Calculated properties

With r²SCAN+U, we obtain for NaCrF6 (Pnma) a net magnetic moment μ of 0.12 μB per atom. With r2SCAN, we obtain for RuScBa₂O₆ (Fm-3m) a density of states effective mass for electrons of 1.4 m_e, an effective DOS N_c (T = 300 K) of 4.4e+19 cm^-3, an energy of the next same-spin conduction band above the lowest conduction band of 0.58 eV, a hole effective mass m_h* of 2.6 m_e, a density-of-states mass m_d* for holes of 3.3 m_e and an effective valence band density of states (300 K) of 1.5e+20 cm^-3. Calculations on WKCs₂F₆ (R-3m) with r²SCAN+U yield an average electron effective mass of 0.49 m_e. Calculations on Y₃SbS (Cmcm) with r²SCAN+rVV10 yield a d ln M/d ln V of 3.14 and an inverse volume compressibility of 75.5 GPa. With r2SCAN, we obtain for MoFeB2 (Amm2) a bulk modulus B_0 of 271 GPa. With r2SCAN, we obtain for Ba4Sr3Ca2 (C2/m) an average volume per atom of 57.7 Å^3/atom. With HSE06, we obtain for C24H32N10NiO10 (P-1) a calculated band-gap energy of 3.44 eV. Calculations on Ba2Sr3In5Sn (P-6m2) with r2SCAN (remark: metallic, and in good metals electrons carry most of the heat) yield a ratio of bulk modulus to shear modulus of 1.90, a longitudinal sound velocity of 3.18 km s⁻¹, a transverse elastic wave velocity v_t of 1.77 km s⁻¹, an average sound velocity of 1.97 km s⁻¹, a Θ_D of 181 K and a minimum lattice thermal conductivity κ_min of 0.36 W/mK. With r2SCAN, we obtain for Au₂Na₄SbAs (Amm2) an As NQCC (absolute value) of 70.9 MHz and a highest-frequency As NQR line of 35.5 MHz. Calculations on SrIr2Zn5 (Immm) with r2SCAN yield a bulk modulus B_0 of 50 GPa. Calculations on Au₆HfSc (Pmm2) with r2SCAN yield a ΔE_f of -0.60 eV atom⁻¹. Calculations on Th₃P₂N₂ (R-3m) with HSE06 yield a calculated band-gap energy of 1.43 eV. Calculations on MoMnSr₂O₆ (C2/c) with r²SCAN+U yield an effective hole mass along a direction tilted 13° from the c axis of 0.76 m_e, a valence-band hole effective mass at an angle of 13° to the reciprocal axis a* of 0.77 m_e and a m*_h,b of 1.2 m_e. With r2SCAN, we obtain for PuAg₃Cl₂F₆ (P-1) an average volume per atom of 18.4 Å^3/atom. With r²SCAN+rVV10, we obtain for C18H10Cd2N4O12 (C2/m) a calculated minimum direct energy gap of 1.99 eV. With r²SCAN+rVV10, we obtain for CrAgRb₂S₄ (Fddd) an electron mass parallel to the a-axis of 6.1 m_e and an electron effective mass along [001] of 11 m_e. Calculations on Li4IBr2Cl (Pmn21) with HSE06 yield a calculated band-gap energy of 5.93 eV. Calculations on KRhUS3 (Cmcm) with r2SCAN yield an on-site magnetic moment m_Rh of -0.23 Bohr magnetons and an on-site magnetic moment m_U of 1.32 Bohr magnetons. With r2SCAN, we obtain for GaCu₃Zr (P2₁/m) a 4p orbital population per Ga atom (occupied states) of 2.7 and an occupied Ga 4p band centre relative to E_F of -3.60 eV. Calculations on cobalt(II) metavanadate (P2₁/c) with r²SCAN+U yield an energy above the hull (EAH) of 32 meV/atom and a crystallographic density D_x of 4.60 g/cm3. Calculations on AgRh₃Ba₈ (R-3m) with r²SCAN+rVV10 yield a shear modulus μ of 6.1 GPa, a modulus of elasticity of 15.7 GPa, a Poisson's ratio σ of 0.29, a crystallographic density D_x of 4.91 g/cm3, an inverse volume compressibility of 10.6 GPa and an elastic anisotropy (universal index) of 1.6. Calculations on InAuPt₄ (P2₁/m) with r2SCAN yield a Pt–Pt nearest-neighbor distance of 2.80 Å, a shortest Pt–Au distance of 2.81 Å and a shortest Pt–In distance of 2.81 Å. Calculations on Sn₂MgSc₂ (P4/mbm) with r2SCAN yield an Im ε_inter at ħω = 0.5 eV of 41, an Im ε_inter at ħω = 0.75 eV of 29, an Im ε_inter at ħω = 1 eV of 20, an Im ε_inter at ħω = 1.25 eV of 19, an Im ε_inter at ħω = 1.5 eV of 26 and an Im ε_inter at ħω = 2 eV of 20. With r2SCAN, we obtain for Ni₆Zr₅Sc (Immm) a N(E_F) of 0.85 per eV per atom.